Compound	Symmetry	Functional	Result
CdLi4O3	R-3m, rhombohedral	r²SCAN	mean Bader charge (Li) 0.87 e; mean Bader charge (Cd) 1.18 e; mean Bader charge (O) -1.56 e
BiFe2O9Si2	P1, triclinic	r2SCAN+U+rVV10 shifted to the HSE06 gap	computed onset above band gap 0.15 eV; onset of direct absorption at 10 per μm 3.15 eV; direct absorption at 589 nm 0.00 per μm; efficiency of an ideal solar cell 0.5 μm thick by direct absorption 15.0 %